DFT results

| formula | symmetry | case | functional | remark | result |
|---|---|---|---|---|---|
| NiCoMoTi | F-43m | lattice parameters set to TiMoCoAl values | RPBE | - | density of states within about 0.2 eV of the Fermi level 1.437 states/eV per atom; mean Fermi velocity 1.678 10⁵ m/s; spin polarisation near the Fermi level 21.86 %; largest spin moment on one atom 0.288 μB |
| CoAg | R-3m | lattice parameters set to RhCo values | DFT (PBEsol) | - | density of states within about 0.2 eV of the Fermi level 1.103 states/eV per atom; mean Fermi velocity 3.272 10⁵ m/s; spin polarisation near the Fermi level -74.12 %; largest spin moment on one atom 1.686 μB |
| B1 SiC | - | - | DFT (PBE) | - | density of states within about 0.2 eV of the Fermi level 0.148 states/eV per atom |
| B2 AgY | - | - | DFT-LDA | - | density of states within about 0.2 eV of the Fermi level 0.662 states/eV per atom; mean Fermi velocity 5.417 10⁵ m/s |
| PtCo2Fe | P2/m | strained +3.38% in shear between [010] and [100] | revTPSS | - | density of states within about 0.2 eV of the Fermi level 0.842 states/eV per atom; mean Fermi velocity 3.135 10⁵ m/s; spin polarisation near the Fermi level -61.98 %; largest spin moment on one atom 2.744 μB |
| NiCeAs | P63/mmc | - | WC | - | density of states within about 0.2 eV of the Fermi level 2.018 states/eV per atom; largest spin moment on one atom 0.000 μB |
| AlNi | Pmmn | lattice parameters set to NiSi values | RPBE | - | density of states within about 0.2 eV of the Fermi level 0.543 states/eV per atom; mean Fermi velocity 5.028 10⁵ m/s |
| Al2Ni5Pt | R-3m | under 2 GPa | DFT (PBE) | - | density of states within about 0.2 eV of the Fermi level 0.760 states/eV per atom |
| BaCuP | P63/mmc | +1% uniaxial strain along [0001], other dimensions held | DFT (PBE) | - | density of states within about 0.2 eV of the Fermi level 0.219 states/eV per atom |
| Cd2SeTe | R-3m | - | DFT (PBEsol) | - | density of states within about 0.2 eV of the Fermi level 0.319 states/eV per atom; mean Fermi velocity 4.770 10⁵ m/s |
| MoTiBa2O6 | Fm-3m | - | DFT (PBE) | - | density of states within about 0.2 eV of the Fermi level 0.355 states/eV per atom |
| β-PdH | - | biaxially strained by -0.8% in the (001) plane | AM05 | - | density of states within about 0.2 eV of the Fermi level 0.240 states/eV per atom; mean Fermi velocity 7.608 10⁵ m/s |
| L12 LaPd3 | Pm-3m | - | DFT-LDA | doubtful | density of states within about 0.2 eV of the Fermi level 0.240 states/eV per atom |
| AlGa2Sb3 | C2/m | biaxially strained by -1% in the (001) plane | r2SCAN+D4 | - | density of states within about 0.2 eV of the Fermi level 0.336 states/eV per atom |
| Ga2NbTi | Pmmm | biaxially strained by -2.25% in the (001) plane | revPBE | - | density of states within about 0.2 eV of the Fermi level 0.449 states/eV per atom; mean Fermi velocity 5.073 10⁵ m/s |
| HfTaO4 | P4/mmm | - | DFT (PBEsol) | - | density of states within about 0.2 eV of the Fermi level 0.717 states/eV per atom |
| AlB2-type ScB2 | - | - | DFT (PBEsol) | - | density of states within about 0.2 eV of the Fermi level 0.306 states/eV per atom; mean Fermi velocity 6.079 10⁵ m/s |
| Cu3Se2 | P-421m | biaxially strained by +1% in the (001) plane | r2SCAN+D3(BJ)-ATM | - | density of states within about 0.2 eV of the Fermi level 0.843 states/eV per atom |
| AlZn | Pm-3m | - | r2SCAN meta-GGA | - | density of states within about 0.2 eV of the Fermi level 0.336 states/eV per atom; mean Fermi velocity 17.65 10⁵ m/s |
| PdPtGeSi | P4mm | - | DFT (PBEsol) | doubtful | density of states within about 0.2 eV of the Fermi level 0.175 states/eV per atom |
| purple plague (AuAl2) | Fm-3m | +1.5% uniaxial strain along [001], other dimensions held | DFT (PBEsol) | - | density of states within about 0.2 eV of the Fermi level 0.306 states/eV per atom; mean Fermi velocity 10.82 10⁵ m/s; energy relative to the unstrained cell 1.882 meV/atom; uniaxial stress, positive in tension 2.207 GPa |
| Ga2TeS | R-3m | - | r2SCAN meta-GGA | - | density of states within about 0.2 eV of the Fermi level 0.426 states/eV per atom; mean Fermi velocity 8.502 10⁵ m/s |
| Pb2Si3CGe4 | R3m | under 1.5 GPa | DFT (PBEsol) | - | density of states within about 0.2 eV of the Fermi level 0.237 states/eV per atom |
| PbHgZn2Te4 | Cm | on the lattice of CdHgZn2Te4 | DFT (PBE) | doubtful | density of states within about 0.2 eV of the Fermi level 0.056 states/eV per atom |
| Ti2V2Si3Sn | Pm | - | DFT (PBE) | - | density of states within about 0.2 eV of the Fermi level 0.742 states/eV per atom |
| 2H-NbS2 | - | - | r2SCAN+D3(BJ) | - | density of states within about 0.2 eV of the Fermi level 0.892 states/eV per atom; shear modulus (Hill average) 24.92 GPa; Young's modulus (Hill average) 64.72 GPa; elastic constant C11 183.1 GPa; elastic constant C12 71.58 GPa; elastic constant C13 9.10 GPa |
| Sn3SiGe2 | Imm2 | biaxially strained by +2% in the (001) plane | DFT (PBE) | doubtful | density of states within about 0.2 eV of the Fermi level 0.118 states/eV per atom |
| PtWSi | P-62m | at 3 GPa | DFT (PBEsol) | - | density of states within about 0.2 eV of the Fermi level 0.509 states/eV per atom |
| SbNbO4 | P4/mmm | - | DFT-LDA | doubtful | density of states within about 0.2 eV of the Fermi level 0.294 states/eV per atom |
| Ti3LiS6 | P-3m1 | biaxially strained by +2% in the (0001) plane | PBE+D3(BJ) | - | density of states within about 0.2 eV of the Fermi level 0.417 states/eV per atom; energy relative to the unstrained cell 7.423 meV/atom; mean in-plane stress, positive in tension 3.404 GPa |
| FeCo2Ni2 | I4/mmm | - | TPSS | - | density of states within about 0.2 eV of the Fermi level 1.091 states/eV per atom; spin polarisation near the Fermi level -70.42 %; largest spin moment on one atom 2.605 μB |
| NbScH2 | Pmmm | - | DFT (PBEsol) | - | density of states within about 0.2 eV of the Fermi level 0.460 states/eV per atom; mean Fermi velocity 3.229 10⁵ m/s |